optB88-vdW//rev-vdW-DF2 predicts that Ru(0001): cyclo[C(CH2CH3)CH2CH2CHCHCH]* → cyclo[C(CH2CH3)CH2CHCHCHCH]* + H* (remark: the same calculation in rev-vdW-DF2 missed its lab check) has an activation energy from the adsorbed reactant of 0.08 eV and a transition-state level on the energy profile, with the gas-phase reactant as zero of -2.26 eV.